DFT results

compound; symmetry; case; functional; remark; ΔE_sub [eV]
Zr-Pt-Pd-Zn compound Zr3PtPd2Zn3; P31m, trigonal; In at the Pd position, substitution level 1/6; hybrid DFT (HSE06); doubtful: it includes the strain energy of another functional's geometry; 1.29
Au-Ag compound Au3Ag7; P-1, triclinic; Pt at the Au position (next to 10 Ag and 2 Au), substitution level 1/9; GAM; doubtful: it includes the strain energy of another functional's geometry; 0.11
Sb4Te3; R-3m; Fe substituting for Sb (site 2 of 4), 1 in 32; hybrid DFT (HSE06); doubtful: it includes the strain energy of another functional's geometry; -0.44
Hf-Pd-Ag compound HfPd6Ag; P4/mmm, tetragonal; Au at the Pd position (next to 4 Ag and 8 Pd), substitution level 1/24; DFT-PBEsol; -; -0.24
titanium platinum sulfide (TiPtS4); P-3m1, trigonal; N at the S position (next to 3 Ti), substitution level 1/16; rev-vdW-DF2; -; 1.16
Sc2C; P-3m1; Ti substituting for Sc, 1 in 18; PET-OMAD-S (machine-learned potential); -; -0.18
iron cobalt nickel selenide (FeCo2NiSe6); R3, rhombohedral; Mg at the Co position (site 2 of 2), substitution level 1/6; DFT (r2SCAN); doubtful; -2.25
cubic ScN; -; Pd at the Sc position, substitution level 1/16; vdW-DF3-opt1; -; 6.26
ZrCuGe; I4/mmm; In substituting for Ge, 1 in 10; r2SCAN+SOC; doubtful: it includes the strain energy of another functional's geometry; 1.57
TaWGeSi3; P4mm; Nb substituting for W, 1 in 4; WC; doubtful: it includes the strain energy of another functional's geometry; -0.68
Pt-Ga-Al compound Pt2Ga2Al; P-3m1, trigonal; Sn at the Ga position, substitution level 1/18; DFT (r2SCAN); -; 0.78
baddeleyite-type TiO2; P2_1/c, monoclinic; Na at the Ti position, substitution level 1/8; DFT (r2SCAN); -; 10.29
MgScZnIn; F-43m; Au substituting for Mg, 1 in 8; hybrid DFT (HSE06); -; -0.23
Sc-Al compound Sc2Al; P6_3/mmc, hexagonal; Zn at the Al position, substitution level 1/12; MACE-MPA-0 (machine-learned potential); -; 0.37
GaAl4As2Sb3; I-4m2; Zn substituting for Ga, 1 in 5; PET-MAD-S 1.6 (machine-learned potential); -; 0.29
Cu2CdO4; I41/a; Al substituting for Cd, 1 in 4; DFT (r2SCAN); doubtful; -3.14